When moissanite-6H (SiC) (P63mc starting geometry (form 1)) is calculated with r²SCAN, the energy relative to the R3m structure is -0.31 meV/atom.